Relaxed structures from a DFT study of these cases:
- the reaction Zr(NH3)* + NH3(g) → Zr(NH3)2* at a top Zr atom (originally bonded to 6 F) on amorphous ZrF4
- the reaction Zr(NH3)2* + 4 F* → Zr vacancy + ZrF4(NH3)2(g) at a top Zr atom (originally bonded to 6 F) on amorphous ZrF4
- the reaction Zr* + 4 F* → Zr vacancy + ZrF4(g) at a top Zr atom (originally bonded to 6 F) on amorphous ZrF4
- the reaction Zr* + 4 F* + 2 NH3(g) → Zr vacancy + ZrF4(NH3)2(g) at a top Zr atom (originally bonded to 6 F) on amorphous ZrF4
- a top Zr atom (originally bonded to 6 F) carrying 1 NH3 on amorphous ZrF4
- a top Zr atom (originally bonded to 6 F) carrying 2 NH3 on amorphous ZrF4

They can include metastable forms and reference structures, such as a clean host or a free molecule. Learned potentials proposed many of the starting structures, and made any amorphous part.

A slab (F84H6N2Zr21), relaxed in r2SCAN+rVV10 with the first 29 atoms held:
113
Lattice="11.8 0 0 0 11.8 0 0 0 32.5" pbc="T T F"
F 5.17 3.667 6
F 0.532 4.225 6.299
F 5.885 0.834 6.603
F 3.021 1.759 6.646
F 0.841 9.251 6.901
F 9.832 0.775 7.142
Zr 4.769 2.257 7.186
F 8.232 7.753 7.41
F 10.081 3.403 7.685
F 5.358 6.38 7.696
F 0.776 6.566 7.722
Zr 11.765 4.638 8.037
F 10.121 5.927 7.964
F 6.467 2.883 8.49
F 3.026 7.664 8.563
Zr 1.106 8.451 8.568
F 0.235 2.608 8.72
F 3.941 3.478 8.74
F 10.767 8.273 8.673
F 2.725 10.107 8.707
Zr 10.246 1.605 8.767
F 4.37 0.72 8.857
F 1.751 4.505 8.991
F 11.655 0.06 9.06
Zr 8.93 7.241 9.077
F 4.989 9.115 9.229
Zr 4.928 7.051 9.395
F 8.822 0.213 9.552
F 8.221 5.291 9.582
F 6.943 7.486 9.696
F 8.904 2.823 9.783
F 8.593 9.279 9.779
Zr 4.143 10.869 9.984
F 11.12 4.914 10.076
F 5.841 5.259 10.085
F 0.649 9.718 10.082
F 6.337 10.929 10.062
F 3.487 5.839 10.243
F 0.835 7.119 10.244
Zr 7.041 3.562 10.332
F 2.016 2.236 10.602
Zr 3.038 3.837 10.578
F 2.278 11.646 10.599
F 10.871 1.442 10.849
F 9.975 7.068 10.902
F 7.008 1.722 11.032
F 5.009 3.202 10.965
F 10.302 10.644 11.15
Zr 8.142 10.801 11.086
Zr 0.316 11.614 11.094
F 1.374 4.759 11.426
F 4.998 7.58 11.423
F 3.576 9.576 11.434
F 4.546 0.284 11.613
Zr 11.656 6.116 11.75
F 7.741 4.117 12.139
F 8.883 0.347 12.425
F 2.477 7.178 12.384
F 8.376 9.204 12.351
F 0.701 10.272 12.516
F 6.626 11.007 12.516
F 3.272 3.781 12.63
F 10.13 5.001 12.565
F 0.722 1.022 12.713
F 11.623 7.923 12.714
F 8.166 6.578 13.099
Zr 3.97 8.104 13.241
F 4.556 5.964 13.347
F 0.561 5.613 13.54
F 6.132 8.22 13.566
Zr 5.216 0.301 13.692
F 3.129 0.687 13.721
F 5.192 2.398 13.657
F 4.529 10.15 13.69
F 9.126 2.597 13.866
F 2.221 9.043 14.042
F 10.557 10.847 14.018
Zr 8.583 4.686 14.135
F 6.472 4.599 14.203
F 7.133 0.941 14.289
Zr 4.416 4.226 14.416
Zr 8 8.289 14.364
Zr 0.218 9.321 14.412
Zr 9.194 0.569 14.549
F 0.759 3.345 14.577
F 10.039 8.393 14.575
F 8.22 10.421 14.604
Zr 1.454 1.437 14.779
F 1.165 11.181 14.847
F 11.103 1.294 14.94
F 2.623 5.201 14.888
F 3.138 2.712 15.124
F 10.475 4.939 15.065
F 4.018 7.665 15.122
F 0.655 7.405 15.182
F 8.415 6.45 15.386
F 4.97 0.159 15.552
Zr 0.666 5.32 15.644
F 8.254 3.898 15.835
F 7.156 8.559 16.03
F 4.766 4.549 16.252
F 11.667 9.535 16.286
F 8.901 0.607 16.397
F 1.527 1.254 16.639
H 2.796 6.989 16.556
H 10.072 6.278 16.894
F 0.709 4.054 17.073
N 2.218 6.349 17.104
N 11.037 6.415 17.193
H 11.189 7.421 17.237
H 2.848 5.627 17.447
H 1.875 6.859 17.911
H 11.113 6.03 18.129

A slab (F84H6N2Zr21), relaxed in r2SCAN+rVV10 with the first 29 atoms held:
113
Lattice="11.8 0 0 0 11.8 0 0 0 32.5" pbc="T T F"
F 5.17 3.667 6
F 0.532 4.225 6.299
F 5.885 0.834 6.603
F 3.021 1.759 6.646
F 0.841 9.251 6.901
F 9.832 0.775 7.142
Zr 4.769 2.257 7.186
F 8.232 7.753 7.41
F 10.081 3.403 7.685
F 5.358 6.38 7.696
F 0.776 6.566 7.722
Zr 11.765 4.638 8.037
F 10.121 5.927 7.964
F 6.467 2.883 8.49
F 3.026 7.664 8.563
Zr 1.106 8.451 8.568
F 0.235 2.608 8.72
F 3.941 3.478 8.74
F 10.767 8.273 8.673
F 2.725 10.107 8.707
Zr 10.246 1.605 8.767
F 4.37 0.72 8.857
F 1.751 4.505 8.991
F 11.655 0.06 9.06
Zr 8.93 7.241 9.077
F 4.989 9.115 9.229
Zr 4.928 7.051 9.395
F 8.822 0.213 9.552
F 8.221 5.291 9.582
F 6.943 7.486 9.695
F 8.904 2.823 9.783
F 8.594 9.279 9.777
Zr 4.143 10.868 9.983
F 11.121 4.914 10.076
F 5.84 5.259 10.085
F 0.649 9.718 10.081
F 6.337 10.929 10.061
F 3.487 5.84 10.245
F 0.837 7.118 10.243
Zr 7.04 3.562 10.331
F 2.016 2.237 10.603
Zr 3.038 3.837 10.578
F 2.278 11.647 10.597
F 10.87 1.442 10.849
F 9.975 7.069 10.902
F 7.007 1.722 11.03
F 5.009 3.201 10.965
Zr 8.141 10.8 11.086
Zr 0.316 11.614 11.094
F 10.303 10.643 11.15
F 1.375 4.76 11.427
F 5.001 7.583 11.425
F 3.577 9.578 11.434
F 4.546 0.286 11.611
Zr 11.656 6.117 11.749
F 7.741 4.114 12.139
F 8.374 9.201 12.349
F 8.881 0.345 12.424
F 2.479 7.181 12.385
F 0.708 10.273 12.514
F 6.625 11.006 12.514
F 3.274 3.783 12.63
F 10.13 5.004 12.563
F 0.721 1.022 12.713
F 11.631 7.926 12.709
F 8.157 6.574 13.099
Zr 3.971 8.105 13.245
F 4.556 5.965 13.347
F 0.56 5.616 13.541
F 6.133 8.224 13.582
Zr 5.215 0.304 13.688
F 3.127 0.689 13.716
F 5.194 2.401 13.654
F 4.529 10.153 13.691
F 9.128 2.592 13.861
F 2.224 9.043 14.046
F 10.558 10.847 14.009
Zr 8.583 4.678 14.135
F 6.472 4.602 14.202
F 7.134 0.938 14.287
Zr 4.417 4.227 14.417
Zr 8.006 8.284 14.364
Zr 0.219 9.323 14.409
Zr 9.194 0.566 14.548
F 0.764 3.345 14.572
F 10.044 8.389 14.559
F 8.222 10.417 14.602
Zr 1.455 1.437 14.778
F 1.166 11.181 14.847
F 11.104 1.292 14.94
F 2.624 5.202 14.892
F 3.14 2.71 15.122
F 10.478 4.915 15.062
F 4.019 7.663 15.126
F 0.655 7.408 15.183
F 8.438 6.439 15.383
F 4.966 0.168 15.549
Zr 0.665 5.321 15.644
F 8.248 3.887 15.831
F 7.197 8.541 16.048
F 4.768 4.543 16.253
F 11.649 9.541 16.278
F 8.901 0.601 16.395
F 1.528 1.255 16.638
H 2.808 6.974 16.567
H 10.062 6.321 16.832
F 0.71 4.052 17.069
N 2.208 6.353 17.114
N 11.017 6.412 17.177
H 11.197 7.41 17.267
H 2.818 5.626 17.484
H 1.857 6.882 17.903
H 11.036 5.989 18.099

A slab (F84H6N2Zr21), relaxed in r2SCAN+rVV10 with the first 29 atoms held:
113
Lattice="11.8 0 0 0 11.8 0 0 0 32.5" pbc="T T F"
F 5.17 3.667 6
F 0.532 4.225 6.299
F 5.885 0.834 6.603
F 3.021 1.759 6.646
F 0.841 9.251 6.901
F 9.832 0.775 7.142
Zr 4.769 2.257 7.186
F 8.232 7.753 7.41
F 10.081 3.403 7.685
F 5.358 6.38 7.696
F 0.776 6.566 7.722
Zr 11.765 4.638 8.037
F 10.121 5.927 7.964
F 6.467 2.883 8.49
F 3.026 7.664 8.563
Zr 1.106 8.451 8.568
F 0.235 2.608 8.72
F 3.941 3.478 8.74
F 10.767 8.273 8.673
F 2.725 10.107 8.707
Zr 10.246 1.605 8.767
F 4.37 0.72 8.857
F 1.751 4.505 8.991
F 11.655 0.06 9.06
Zr 8.93 7.241 9.077
F 4.989 9.115 9.229
Zr 4.928 7.051 9.395
F 8.822 0.213 9.552
F 8.221 5.291 9.582
F 6.935 7.46 9.732
F 8.895 2.817 9.783
F 8.556 9.287 9.782
Zr 4.133 10.893 9.964
F 11.152 4.912 10.09
F 5.769 5.201 10.089
F 3.425 5.908 10.12
F 0.648 9.713 10.084
F 6.316 10.943 10.058
Zr 7.014 3.527 10.323
F 0.794 7.133 10.259
F 2.129 2.295 10.619
Zr 3.108 3.913 10.627
F 2.267 11.652 10.562
F 10.882 1.412 10.857
F 5.001 3.029 10.919
F 9.979 7.108 10.891
F 7.039 1.686 11.033
Zr 8.125 10.824 11.075
Zr 0.308 11.565 11.095
F 10.293 10.606 11.164
F 3.561 9.516 11.381
F 1.434 4.802 11.502
F 5 7.479 11.5
F 4.497 0.24 11.634
Zr 11.624 6.106 11.792
F 7.671 4.158 12.102
F 2.452 7.277 12.305
F 8.903 0.405 12.354
F 3.958 4.744 12.368
F 8.332 9.255 12.374
F 10.043 5.044 12.484
F 0.8 10.214 12.521
F 6.617 11.053 12.516
F 0.852 0.981 12.626
F 11.608 7.926 12.786
F 8.152 6.71 13.075
Zr 3.929 8.217 13.13
F 2.457 3.035 13.31
F 0.464 5.607 13.612
F 4.453 10.183 13.627
Zr 5.245 0.363 13.709
F 5.023 2.425 13.708
F 6.046 8.326 13.681
F 3.206 0.61 13.939
F 9.045 2.744 13.861
F 6.218 4.761 13.993
F 10.56 10.851 13.962
Zr 8.307 4.796 14.075
F 7.146 1.107 14.177
F 4.236 6.575 14.212
F 2.31 8.915 14.264
Zr 4.055 4.222 14.449
Zr 7.963 8.406 14.396
Zr 0.223 9.372 14.449
Zr 9.196 0.675 14.45
F 11.101 1.393 14.558
Zr 1.491 1.595 14.644
F 9.985 8.437 14.635
F 8.215 10.584 14.574
F 1.159 11.239 14.798
F 10.161 5.241 14.947
F 0.555 3.457 14.978
F 2.383 5.189 15.106
F 0.571 7.426 15.295
F 8.023 6.545 15.374
F 3.134 2.653 15.538
F 5.26 11.751 15.538
F 8.032 3.994 15.793
Zr 0.314 5.38 15.783
F 4.849 4.504 16.129
F 7.266 8.811 16.104
F 9.047 0.885 16.314
F 11.589 9.65 16.285
F 1.13 1.403 16.511
H 9.999 3.635 16.841
H 9.664 6.528 16.981
H 10.835 7.673 16.994
H 11.455 2.911 17.071
N 10.961 3.802 17.139
N 10.653 6.684 17.161
F 1.295 5.479 17.416
H 10.94 4.038 18.125
H 10.826 6.528 18.149

A slab (F84H6N2Zr21), relaxed in r2SCAN+rVV10 with the first 29 atoms held:
113
Lattice="11.8 0 0 0 11.8 0 0 0 32.5" pbc="T T F"
F 5.17 3.667 6
F 0.532 4.225 6.299
F 5.885 0.834 6.603
F 3.021 1.759 6.646
F 0.841 9.251 6.901
F 9.832 0.775 7.142
Zr 4.769 2.257 7.186
F 8.232 7.753 7.41
F 10.081 3.403 7.685
F 5.358 6.38 7.696
F 0.776 6.566 7.722
Zr 11.765 4.638 8.037
F 10.121 5.927 7.964
F 6.467 2.883 8.49
F 3.026 7.664 8.563
Zr 1.106 8.451 8.568
F 0.235 2.608 8.72
F 3.941 3.478 8.74
F 10.767 8.273 8.673
F 2.725 10.107 8.707
Zr 10.246 1.605 8.767
F 4.37 0.72 8.857
F 1.751 4.505 8.991
F 11.655 0.06 9.06
Zr 8.93 7.241 9.077
F 4.989 9.115 9.229
Zr 4.928 7.051 9.395
F 8.822 0.213 9.552
F 8.221 5.291 9.582
F 6.935 7.46 9.732
F 8.895 2.817 9.783
F 8.556 9.287 9.782
Zr 4.133 10.893 9.964
F 11.152 4.912 10.09
F 5.769 5.201 10.089
F 3.425 5.908 10.119
F 0.648 9.713 10.084
F 6.316 10.943 10.058
Zr 7.014 3.527 10.323
F 0.794 7.133 10.259
F 2.129 2.295 10.619
Zr 3.108 3.913 10.627
F 2.267 11.652 10.562
F 10.882 1.412 10.857
F 5.001 3.029 10.919
F 9.979 7.108 10.891
F 7.04 1.686 11.033
Zr 8.125 10.824 11.075
Zr 0.308 11.565 11.095
F 10.293 10.606 11.164
F 3.561 9.516 11.381
F 1.435 4.802 11.502
F 5 7.479 11.5
F 4.497 0.24 11.634
Zr 11.624 6.105 11.792
F 7.671 4.158 12.102
F 2.452 7.277 12.305
F 8.903 0.405 12.354
F 3.958 4.744 12.368
F 8.332 9.255 12.374
F 10.043 5.044 12.484
F 0.8 10.214 12.521
F 6.617 11.054 12.516
F 0.852 0.981 12.626
F 11.608 7.926 12.786
F 8.152 6.711 13.075
Zr 3.929 8.217 13.13
F 2.457 3.036 13.31
F 0.464 5.606 13.612
F 4.453 10.183 13.627
Zr 5.245 0.363 13.709
F 5.023 2.425 13.708
F 6.046 8.326 13.681
F 3.205 0.61 13.938
F 9.045 2.744 13.861
F 6.218 4.762 13.993
F 10.56 10.851 13.962
Zr 8.307 4.796 14.075
F 7.146 1.107 14.177
F 4.236 6.575 14.212
F 2.31 8.915 14.264
Zr 4.055 4.222 14.449
Zr 7.963 8.406 14.396
Zr 0.223 9.372 14.449
Zr 9.196 0.676 14.45
F 11.101 1.393 14.558
Zr 1.491 1.595 14.644
F 9.985 8.438 14.635
F 8.215 10.584 14.574
F 1.159 11.239 14.798
F 10.161 5.241 14.947
F 0.555 3.457 14.979
F 2.383 5.188 15.106
F 0.572 7.426 15.295
F 8.023 6.546 15.374
F 3.134 2.653 15.538
F 5.258 11.753 15.538
F 8.032 3.994 15.793
Zr 0.314 5.38 15.783
F 4.85 4.501 16.129
F 7.267 8.812 16.104
F 9.047 0.885 16.314
F 11.589 9.65 16.285
F 1.13 1.403 16.511
H 9.998 3.638 16.844
H 9.664 6.533 16.975
H 10.841 7.673 16.999
H 11.452 2.911 17.069
N 10.96 3.803 17.139
N 10.654 6.684 17.161
F 1.295 5.478 17.416
H 10.943 4.038 18.125
H 10.82 6.523 18.148
